r2SCAN+rVV10 run on an α-In2Se3-type monolayer of In2Se3, at -2% biaxial strain, relaxed from a polar start, fourfold metal below and sixfold above (remark: not checked against measurements; another form is lower than the polar one) finished: lattice constant = 3.950 Å, thickness between its outer atomic planes = 6.85 Å, height of the middle anion above the metals' mean = 0.398 Å, out-of-plane 2D polarization (positive upward) = -12.31 pC/m, electrostatic potential step (vacuum above minus below) = -1.391 V, mean in-plane 2D stress (positive if tensile) = -2.27 N/m
DFT (r2SCAN) run on a-InGaZnO (In:Ga:Zn = 5:1:6), O atom (bonded to 3 In and 1 Zn at 2.12 to 2.19 Å), defect-free quenched configuration #2 (remark: such values missed their lab check; a learned potential made the glass; the sign means little, as η is near 1) finished: quadrupole coupling C_Q of ¹⁷O = -3.45 MHz, field-gradient asymmetry η = 0.91
ωB97X-D3(BJ) run on gaseous Sn(SiH3)⁺, singlet, cation of: (silyl)tin finished: Sn-Si distance = 2.617 Å
DFT (r2SCAN) run on cubic BN, Si_{B}, in the q = +1 charge state finished: distance from Si to N (the 4 nearest N) = 1.68 Å, stretching force constant between Si and N (the 4 nearest N) = 24.2 eV/Å²
hybrid DFT (HSE06) run on hexagonal La2O3, vacancy-mediated C diffusion on the O sublattice, path: the lowest for long-range travel within one plane, charge 0 (remark: not checked against measurements) finished: migration barrier = 1.05 eV
one-shot HSE06 on r2SCAN+rVV10 orbitals and geometries run on a free-standing (100) film of 4 cation layers cut from polar orthorhombic (Pca21) HfO2, polar axis c, in-plane lattice relaxed, with areas as cut, bare (remark: not checked against measurements) finished: energy of the crystal that it was cut from relative to the bulk monoclinic (P21/c) phase = 71.9 meV per cation
ωB97M(2)//PBE0-D3(BJ) run on gas-phase reaction TaCl4Br → TaCl4 + Br finished: bond dissociation enthalpy at 298 K = 286.9 kJ/mol
hybrid DFT (HSE06) run on bixbyite Sc2O3, As_{Sc}, Wyckoff 8a site, 6-fold coordinated by O, mean neighbour distance 2.12 Å finished: distance from the As atom to its nearest neighbour, O (charge +2) = 1.86 Å, displacement of the As atom from the lattice site (charge +2) = 0.00 Å, distance from the As atom to its nearest neighbour, O (charge 0) = 1.88 Å, displacement of the As atom from the lattice site (charge 0) = 0.26 Å
r2SCAN ΔSCF run on Ga1 In1 O4 Zn1 (space group P2/m, No. 10), F_{i}-Hf_{In} associate, Ga and Zn ordered in rows, charge 0, on the In site with 6 O at 2.17 to 2.23 Å, atom: Hf with 7 O at 2.12 to 2.31 Å and 1 F at 2.20 Å, part of the defect (remark: such values missed their lab check, which had only other elements; the frozen core may make Hf's shifts 10 to 20% too large) finished: core-level Hf 4f binding-energy shift (relative to Hf on Ga's site at charge +1) = 0.13 eV, initial-state part of the Hf 4f shift (relative to Hf on Ga's site at charge +1) = 0.23 eV, final-state (screening) part of the Hf 4f shift (relative to Hf on Ga's site at charge +1) = -0.10 eV
PBE0-D3(BJ)//ωB97X-D3(BJ) run on gas-phase ion-pair formation e⁻ + AlMe2(NH2) → AlMe(NH2)⁺ + CH3⁻ + e⁻ (remark: not checked against measurements) finished: thermochemical threshold energy at 0 K = 9.96 eV
transition-state theory on PBEsol with r2SCAN+rVV10's prefactor run on single Cl adatom on the Mo(110) surface (remark: the same calculation in r2SCAN+rVV10 missed its lab check on barriers) finished: rate per path of hopping in the easiest direction (25 °C) = 5.2e+08 s⁻¹, rate per path of hopping in the easiest direction (100 °C) = 3.1e+09 s⁻¹, rate per path of hopping in the easiest direction (250 °C) = 2.4e+10 s⁻¹, rate per path of hopping in the easiest direction (400 °C) = 7.4e+10 s⁻¹
LAK on r2SCAN geometries run on amorphous In-Ga-Zn oxide (In:Ga:Zn = 1:4:1), O atom (bonded to 2 Ga and 1 Zn; 3.49 Å from the defect) at interstitial H (charge -1; as a hydroxyl; nearest metals Ga at 2.4 Å, Zn at 2.6 Å, In at 2.8 Å, In at 2.9 Å and Ga at 3.2 Å) (remark: such values missed their lab check; a learned potential made the glass; metals trap two of the electrons, and in HSE06 such forms are almost never as stable as charge +1) finished: quadrupole coupling C_Q of ¹⁷O = 5.98 MHz
r2SCAN+rVV10 run on atomic N adsorbed on hydroxylated anatase TiO2(001), with 4.7 terminal OH per nm², areal density of adsorbates: 0.78 nm⁻² (remark: the real surface's reconstruction is left out; at best metastable, as a reacted form is lower in r2SCAN+rVV10; a bond of the surface opens) finished: shortest bond from adsorbate N to surface Ti = 1.95 Å, shortest bond from adsorbate N to surface O = 1.28 Å
hybrid DFT (HSE06) run on C vacancy near the interface of SiO2 on 4H-SiC(11-20), in 4H-SiC, d = 3.8 Å from interface 1, site CN = 4 (Si) (remark: one site in one model) finished: net spin moment (charge state +1) = 1 μB, shortest distance across the vacancy, Si-Si (charge state +1) = 3.01 Å, largest Hirshfeld spin of one atom, on Si (charge state +1) = 0.20 μB
HSE06//r2SCAN+rVV10 run on a rearranged form of amorphous Si3N4 with NH2 and NH, after adsorbing 1.7 HF per nm², 1.16 nm² cell (remark: a rebuilt layer, which a real surface needn't reach; one patch of a glass that a learned potential made) finished: shift of the vacuum level from the unmodified surface (against the potential deep in the slab) = -0.06 eV
PBE0-D3(BJ)/SMD//B3LYP-D4 run on HF2⁻ attack in water that cleaves the Ge–O bond of Ge(OH)3-OSi(OH)3 (a molecular model of SiGe oxide), associative attack at 1 molar etchant, with 3 more water molecules included explicitly (remark: this method missed its lab check) finished: Gibbs energy of the reactant complex relative to the separated reactants (25 °C) = -8.3 kJ/mol, Gibbs energy of the first transition state relative to the separated reactants (Ge-F forms, 25 °C) = 14.4 kJ/mol, Gibbs energy of the intermediate relative to the separated reactants (adduct, 25 °C) = 2.2 kJ/mol, Gibbs energy of the second transition state relative to the separated reactants (Ge-O breaks and H transfer, 25 °C) = 19.7 kJ/mol, Gibbs energy of the product complex relative to the separated reactants (25 °C) = -16.3 kJ/mol